Simulation summary

Formula  Symmetry  Method  Calculated band gap [eV]
Tl3SeI  P63/mmc  DFT-HSE06  1.51